hexagonal Ti6NbCN6 (space group No. 194) | r²SCAN | enthalpy of formation -1.7 eV/atom
orthorhombic Na3PO4 (space group No. 31) | r²SCAN | maximum thickness-extensional electromechanical coupling k_t² 9.9 % | highest longitudinal piezoelectric charge constant 12.8 pC/N | maximum longitudinal piezoelectric stress coefficient 0.63 C/m² | largest transverse piezoelectric stress coefficient e31,f of a film clamped in plane 0.62 C/m² | highest longitudinal piezoelectric g constant 238.9 mV m/N | (e31,f²/ε)_max 8.4 GPa
Sn2TaSe2 (space group Fmm2) | r2SCAN, for the best-conducting or the mean polarisation | energy of the first plasmon for the polarisation of highest conductivity or averaged over polarisations 4.19 eV
tetragonal ZnBe3Te4 (space group No. 121) | r2SCAN+rVV10 | enthalpy of formation -0.5 eV/atom
rhombohedral ZnBeSiO4 (space group No. 148) | r²SCAN | enthalpy of formation -2.5 eV/atom
ScNi2B2C (space group Cmcm) | linear response in r2SCAN | EPC constant λ 0.29
cubic InI (space group No. 225) | HSE06 | computed direct band gap 1.73 eV
triclinic Tl2ZrTa2WO11 (space group No. 2) | r²SCAN | bulk modulus K 169 GPa
Gd2S3-type Y2O3 (space group No. 62) | HSE06 | HSE06 BTE lattice thermal conductivity κ_L in the best-conducting direction at 300 K 4.28 W/m·K
orthorhombic Zr3Os2AuSb3 (space group No. 44) | PBEsol | total magnetic moment per atom 0.0 μB/atom
ScTi4N4 (space group I4/m) | r²SCAN | enthalpy of formation -1.8 eV/atom
monoclinic Be4S5 (space group No. 15) | HSE06 | computed band-gap energy 2.7 eV